zinc-blende ZnS (F-43m); HSE; theoretical least direct gap: 3.38 eV; vs expt.: band gap = 3.54 eV (sphalerite, 298 K)
BeCsP (#194); HSE; theoretical least direct gap: 1.43 eV; theoretical band gap with spin-orbit coupling: 1.10 eV
Zr9O10 (Cm); HSE; theoretical least direct gap: 0.69 eV
InZn₂Mg₂NS₄ (#29); HSE; theoretical least direct gap: 1.63 eV; theoretical band gap with spin-orbit coupling: 1.60 eV